Simulation summary

* Al2 O6 Sn1 Sr1 in P-3m1, trigonal: HSE06@PBE calculated minimum vertical band gap 2.628 eV